First-principles data

Formula  Space group  Functional  Result
YNaTlCsCl6  #216  r2SCAN  formation energy per atom -2.21 eV atom⁻¹
MoTiS3Se  #160  BEEF-vdW  average DOS within approximately ±0.2 eV of the Fermi level 0.379 states/eV per atom